Simulation summary

harmonic transition-state theory on optB88-vdW//rev-vdW-DF2 gives the reaction RhCl(CO)2* → Rh(CO)2* + Cl* on Rh(211) precovered with 7.5 CH3 per nm² (1.07 nm² cell) (remark: the same calculation in rev-vdW-DF2 missed its lab check on clean surfaces' barriers; the layer rearranges into a higher form than its reference, and a lower one may exist; the barrier may be too high, as the path starts above the reactants' lowest state; the saddle has no imaginary mode on a rigid slab; may be too fast, as any rise to the separated fragments isn't counted) a log10 of the forward rate constant in s⁻¹ at 200 °C of 10.9, a log10 of the forward rate constant in s⁻¹ at 300 °C of 11.2 and a log10 of the forward rate constant in s⁻¹ at 400 °C of 11.4.
RPBE//r2SCAN+rVV10 gives the ligand transfer F* + Al(CH3)3 → CH3* + AlF(CH3)2, which hands CH3 to a top Mg atom (originally bonded to 5 F; already with 1 CH3 in place of as many F) on MgF₂ (110) (1.58 nm^2 surface supercell) (remark: r2SCAN+rVV10 missed its lab check on barriers; no saddle was found; the barrier may be largely the molecule's release from another site; the product has a lower form) a barrier height measured from the adsorbed state of 2.14 eV.
r2SCAN+rVV10 predicts that the reaction Cu* + 2 Cl* + Htfac(g) → Cu vacancy + CuCl(tfac)(g) + HCl(g) (tfac = trifluoroacetylacetonate) at a top Cu atom (originally bonded to 4 Cl) on CuCl₂ (001) (1.67 nm^2 surface supercell) (remark: this method missed its lab check on which materials etch; a lower magnetic state may exist) has an overall energy of reaction per atom etched of 3.17 eV.
rev-vdW-DF2 predicts that the reaction Ir(CH2CHCHCH2)(Cp)* → Ir(Cp)* + CH2CHCHCH2* on Ir(211) precovered with 7.7 CO per nm² (cell cross-section 1.82 nm^2) (remark: the saddle has no imaginary mode on a rigid slab) has a dTS(Ir-C), breaking bond of 2.70 angstrom, a net Bader charge on the adsorbate in the activated complex of 0.49 e and an E_ZPE(TS) − E_ZPE(IS) of -0.02 eV.
PBEsol with a finer k-mesh on r2SCAN+rVV10 geometries gives a wurtzite Al₀.₆₇Sc₀.₃₃N(0001) film sandwiched between Ti-terminated TiN(111) electrodes under short-circuit conditions (8 cation planes thick, ordered alloy with zigzag chains of the rarer cation, rock-salt TiN strained to fit the film, single domain, with 1/3 F added for each outermost cation at its top interface, polarized away from the top interface) (remark: not checked against measurements; the electrode is strained by up to 5.6%; an interface reacted; includes any change in the interface's reconstruction) an energy change from the stoichiometric interface (relative to F2 at 0 K, uncorrected) of -3.31 eV per F added.
PBEsol on r2SCAN geometries gives one impact of a neutral 50 eV Ar atom on Si(100)-(2×1) surface with all dimers doubly occupied by Br (one per dimer atom) (incident at 75° from the normal, on a line that passes 1.18 Å from Br 2.1 Å above the top and 0.66 Å from Br 2.1 Å above the top, slab at 0 K, at the moment of the greatest force on the projectile) (remark: not checked against measurements; one trajectory, not a mean) a system potential energy measured from that of the unperturbed target and the free projectile of 7.56 eV.
DD-RSH-CAM gives an Au-for-Si substitution in silicon carbodiimide nitride (No. 41) (remark: this charge state isn't settled) a d_min(Au–C), q = +1 of 1.92 angstrom, an Au dopant offset from the lattice site at q = +1 of 1.34 angstrom, a d_min(Au–N), q = -1 of 1.99 angstrom, an Au dopant offset from the lattice site at q = -1 of 0.56 angstrom, a d_min(Au–N), q = -2 of 2.02 angstrom and an Au dopant offset from the lattice site at q = -2 of 0.70 angstrom.
PBEsol on rescaled r2SCAN geometries predicts that an additional Cl atom in a-Ti₄₂C₁₇N₄₁ (in one cell, at the most stable site, with nearby atoms Ti 2.58, Ti 2.86, Ti 2.87, N 2.95, Ti 3.05, Ti 3.17 Å away, without zero-point energy) (remark: not checked against measurements; a site's energy may be too low, if the glass itself settled; a most stable site has a host atom moved to another place, and a lower one may have been missed; a learned potential made the glass) has a ΔE_sol per atom from Cl₂(g) at the lowest-energy site of -1.55 eV.
RPBE//rev-vdW-DF2 gives the reaction Si3H8* → SiH3SiHSiH3* + H* on Si-terminated TaSi2(10-12) precovered with 3.9 N(CH3)2 per nm² (1.53 nm² cell) (remark: the surface itself rearranges; the layer rearranges into a higher form than its reference, and a lower one may exist; an adsorbed state may be short-lived; the saddle has no imaginary mode on a rigid slab; the saddle is mainly another motion than the bond's breaking) an activation barrier for the back reaction starting from separately adsorbed products of 1.44 eV.
LAK on r2SCAN geometries predicts that GaAlAs2 (P-4m2) with Te on 1.56% of the As sites (3.4×10²⁰ cm⁻³) (ordered alloy, periodic array of neutral dopants, at the undoped r2SCAN lattice, no spin-orbit coupling) (remark: the same calculation in HSE06 missed its lab check) has a c-axis optical effective mass of the undoped host at the same electron density in the rigid-band approximation of 0.362 m0 and an in-plane (⊥ c) electron optical mass for the rigid-band host at equal carrier concentration of 0.290 m0.
LAK on r2SCAN geometries predicts that GaSb (F-43m) with Te on 3.12% of the Sb sites (5.5×10²⁰ cm⁻³) (periodic array of neutral dopants, at the undoped r2SCAN+rVV10 lattice, no spin-orbit coupling) (remark: the same calculation in HSE06 missed its lab check; the sampled k-points may miss some valleys) has a Fermi level position with respect to the valence band edge (EF − Ev) of 1.205 eV, an energy upshift ΔE of the fundamental absorption edge of 0.480 eV, an optical effective mass of electrons m*_opt of 0.183 m0 and a bare plasma energy of 2.04 eV.
ωB97M-V//ωB97X-D3(BJ) gives the gas-phase protolysis Si(CH3)(N(CH3)2)(OCH3)2 + CH3OH → Si(N(CH3)2)(OCH3)3 + CH4 an Eckart κ(T) for the highest transition state at T = 100 °C of 3.5, an Eckart κ(T) for the highest transition state at T = 200 °C of 2, an Eckart κ(T) for the highest transition state at T = 300 °C of 1.6 and an Eckart κ(T) for the highest transition state at T = 400 °C of 1.4.
RPBE//r2SCAN+rVV10 gives rearranged bare β-Si₃N₄(0001) after chlorine adsorption to a coverage of 9.3 nm⁻² (1.50 nm^2 surface supercell) (remark: a rebuilt layer, which a real surface needn't reach) a shift of the vacuum level from the unmodified surface, relative to the potential deep in the slab of 0.47 eV.
r2SCAN+rVV10 gives the reaction Ga-O + H2O → Ga-OH + H-O of one molecule with one Ga-O bond in a-InGaZnO₄ (at one 1.87 Å bond picked as typical, with the attacked Ga bonded to 5 O, and the leaving O to 1 Ga, 2 Zn and 1 In at angles of 103°, 106° and 131° to the bond, in the product) (remark: a learned potential made the glass; other bonds change too; the attacked bond doesn't fully break) a net atomic charge on the attacked Ga (Bader) of 1.99 e, a net Bader charge on the departing O of -1.34 e, a net Bader charge on the reacting molecule's O of -1.33 e and a net Bader charge on the transferring H of 0.65 e.
r2SCAN on HSE06 geometries predicts that the Ca-H pair (Ca_Hf–Hᵢ) in monoclinic hafnium dioxide (charge 0, spin 1/2, about C1 symmetry, nucleus: O with 2 Hf at 2.07 to 2.12 Å, 1 O at 2.31 Å and 1 Ca at 2.48 Å, with the most spin) (remark: this charge is never the stable one) has an e²qQ/h for ¹⁷O of -9.82 MHz and a net unpaired spin inside the atomic Voronoi polyhedron of 0.575 electrons.
LDA gives a single TiOCl₂ sheet adopting the NbOI₂ crystal structure (paraelectric reference structure, own optimized lattice constants) (remark: not checked against measurements) an E − E_polar of 60.42 meV per 8-atom cell.
ωB97M-V/C-PCM//B3LYP-D4 predicts that Si-O bond breaking by HF₂⁻(aq) in SiO₂ modeled as a Si(OH)₃-OSi(OH)F₂ cluster (plus 3 explicit H2O, etchant conc. 1 M, proceeding associatively) (remark: this method missed its lab check) has a ΔG‡(25 °C, largest rise from reactants or any earlier minimum) of 36.3 kJ mol⁻¹ and a log10 of the Eyring rate constant per bond (s⁻¹) at 25 °C and 1 M etchant of 6.4.
HSE06 on r2SCAN geometries gives MgZnO₂ (Pmc2₁) with 6.25% Ga substitution for Mg (1.3×10²¹ cm⁻³) (ordered alloy phase, periodic dopants in the neutral charge state, undoped r2SCAN lattice vectors, spin-orbit effects omitted) (remark: this method missed its lab check) a Burstein–Moss shift of the undoped host at the same electron concentration in the rigid-band approximation of 1.117 eV, an optical effective mass m*_opt from rigidly filling the undoped host's conduction band with as many electrons of 0.488 m0 and an unscreened plasmon energy of the undoped host at matched electron density in the rigid-band approximation (RBA) of 1.93 eV.
LAK on r2SCAN geometries gives an O atom (bonded to 2 Ga and 1 Zn; 2.03 Å from the defect) at an O vacancy with one H 3.1 Å away (charge -1; as H on metal; the missing O was bonded to 2 Ga and 1 Zn; the metals nearest to the vacant site are In at 1.8 Å, Zn at 2.1 Å, Ga at 2.7 Å, In at 3.0 Å and Ga at 3.1 Å) in amorphous In-Ga-Zn oxide (In:Ga:Zn = 1:1:2) (remark: such values missed their lab check; a learned potential made the glass; it may ionize in a larger cell; metals trap two of the electrons, and in HSE06 such forms are almost never as stable as charge +1) an oxygen-17 quadrupolar coupling C_Q of 3.85 MHz.
r²SCAN predicts that vacancy-compensated N-doped Hf₀.₅Zr₀.₅O₂ in the antipolar Pbca phase (anion sites 3.12% N, O sites 1.56% vacant) (epitaxially strained to the (111) plane of the polar phase at +2% biaxial strain, in its own lowest-energy orientation, single Hf₁₆Zr₁₆O₆₁N₂ SQS) (remark: not checked against measurements) has a pseudocubic short-axis length of 5.090 angstrom, an intermediate edge length of the pseudocubic cell of 5.129 angstrom and a longest cell edge in the pseudocubic setting of 5.292 angstrom.
PBEsol + non-self-consistent spin-orbit coupling on rescaled r2SCAN geometries gives a free-standing 0.49 nm thick (100) film of PtAl2 (Fm-3m) (3 atomic layers, both faces Al-terminated, 300 K, current along [001]) (remark: not checked against measurements) a width-normalized ballistic conductance of 4.73 G₀/nm, a ballistic electrical conductance divided by cross-section area of 0.746 ×10¹⁵ S/m², an area-normalized ballistic conductance relative to bulk of 0.858 and a CRTA conductivity divided by the bulk value at identical τ of 0.784.
LAK on r2SCAN geometries gives an O atom (bonded to 4 In; to 3 In and 1 Zn without the defect; 4.00 Å from the defect) at an O vacancy (charge +2; the missing O was bonded to 2 In and 2 Zn; nearest metals In at 2.1 Å, Zn at 2.4 Å, In at 2.6 Å, Zn at 2.8 Å and Zn at 2.8 Å) in amorphous In-Ga-Zn-O (In:Ga:Zn = 5:1:3) (remark: such values missed their lab check; a learned potential made the glass; includes a lasting rearrangement of the glass; the sign means little, as η is near 1) an oxygen-17 quadrupolar coupling C_Q of 2.35 MHz.
GGA-PBEsol predicts that Mg substituting for Si at the coincidence interface of tetragonal WSi2(110) with Ti-terminated TiN(111) (one solute atom per 0.71 nm², matched at 4:9 surface cells, rotated by 0.2°, TiN strained by 1.2% and 0.4%) (remark: not checked against measurements; an idealized interface, with no sites tried inside the TiN) has an E_seg,min (from a substitutional site in bulk WSi₂, negative if bound) of 0.09 eV.
B3LYP-D4/C-PCM gives INT2 of the aqueous F⁻ cleavage of the Si–N bond in the SiF₃–N(SiH₃)₂ silicon nitride model cluster (4 further explicit waters, etchant at 1 mol/L, associative path; at this point: adduct) a distance between the central Si and the leaving N of 1.820 angstrom, a new-bond length d(Si–O) of 1.916 angstrom and an angle of the new bond relative to the bond to the leaving group of 89 deg.
optB86b-vdW gives MoSSe bilayer sliding from AbA BcB to AbA CaC stacking, lower layer Se-Mo-S and upper layer S-Mo-Se from the bottom (εxx = εyy = -2%, atomic planes listed from the bottom, A/B/C for anions and a/b/c for cations) (remark: the same calculation in r2SCAN+rVV10 missed its lab check; sensitive to the choice of valence shells) a shear domain wall width (Frenkel-Kontorova model) of 4.09 nm.
PBEsol on HSE06 geometries predicts that the B-Hf pair (B_Si–Hf_Si) in α-quartz silicon dioxide (No. 154) (charge 0, spin 1/2, about C1 symmetry, nucleus: Si with 4 O at 1.60 to 1.62 Å, 3.35 Å from the atom with the most spin) (remark: the isotropic part lacks core polarization) has an A_iso(²⁹Si) of 1.04 MHz and an axial spin-dipolar term b of the ²⁹Si A-tensor (A∥ = a_iso + 2b) of -0.30 MHz.
ωB97X-D3(BJ) predicts that the gas-phase oxidative addition of SiHCl₃ to Ru(tmm)(CO)₂ to give RuH(SiCl₃)(tmm)(CO)₂ (tmm: trimethylenemethane) (remark: a species has a lower, rearranged form; the bond is only partly broken in the product) has a ΔS_rxn at 298 K and 1 bar of -181.8 J/(mol K) and a ZPE contribution to the enthalpy of reaction of 5.0 kJ mol⁻¹.
r2SCAN-D4/SMD//B3LYP-D4 gives the aqueous cleavage of the Si-H bond of Si-H at a corner of a ten-atom cage cut from silicon and capped with H, as on a (111) face (a cluster model of silicon) by water (helped by NH3) (3 extra explicit H2O, [etchant] = 1 M, associative alternative to the lowest pathway found) (remark: this method missed its lab check) a ΔG‡(25 °C, largest rise from reactants or any earlier minimum) of 98.7 kJ mol⁻¹.
r²SCAN gives the recoil ejection of C from the surface of Si–H-terminated 4H-SiC(0001) (one H on each outermost Si) (C atom held by 4 C-Si bonds to the surface, 2.10 Å below the outermost atom, recoil direction 50° from the outward normal with random open azimuth, 0.98 nm² cell, 0 K) (remark: Bader's method divides the host's own bonds unreliably) an initial Bader charge of the C recoil atom of -2.73 e and a pre-recoil average Bader net charge of the silicon atoms bonded to it of 2.70 e.
BEEF-vdW on rev-vdW-DF2 geometries predicts that an ordered monolayer of the thiol C12H23F3S (R-SH → RS* + H*, R = 12,12,12-trifluorododecyl, H* on a surface anion) on Al₂O₃(0001) (α phase, clean surface) (remark: not checked against measurements; a small difference, which magnifies errors; at one density or more, protons moved, so the layer isn't quite the equation's product; at one density or more, includes a rearrangement of the surface; at one density or more, a surface atom has sunk, which raises the work function, and another form may be as low) has a differential reaction energy per molecule from 3.41 to 3.83 molecules/nm² (negative = favorable) of -2.4 eV.
rev-vdW-DF2 predicts that an adsorbed zinc cluster of 6 atoms on single-layer MoTe₂ (not reacted with the substrate) (remark: the same calculation in r2SCAN+rVV10 missed its lab check; a larger cell may hold a lower, longer shape) has a heaped or upright minus flat-lying energy difference of -0.10 eV.
one-shot HSE06 on r2SCAN+rVV10 orbitals and geometries gives a free-standing Hf₀.₅Zr₀.₅O₂ slab (parent phase: non-polar orthorhombic Pbcn, orientation: (100), cation layers: 6) (indexed with a = 4.9 Å, b = 5.7 Å, c = 5.2 Å, Hf and Zr on alternating planes, each surface with 1 NH in place of O per 30 Å²) (remark: not checked against measurements; it may have no barrier to the lower form; sensitive to the arrangement of H; only metastable; the k-mesh can miss a band edge) an ionisation energy I (mean of top and bottom faces) of 6.75 eV, a depth of the conduction band minimum below the vacuum level, averaged over both faces of 1.80 eV and a calculated band gap Eg (counting any surface states) of 4.95 eV.